{"formula": "intermediate for Ga-N bond breaking in aqueous H2SO4 etching of GaN (cluster model Ga(OH)2(H2O)-NHGa(OH)2(H2O))", "case": "3 further explicit waters, etchant at 1 mol/L, its parts already together, a path on which the metal first binds the new group; at this point: with the bond whole and a new group other than water on the metal", "xc": "B3LYP-D4/C-PCM", "Ga-N distance (bond to the leaving group) [Å]": 2.004}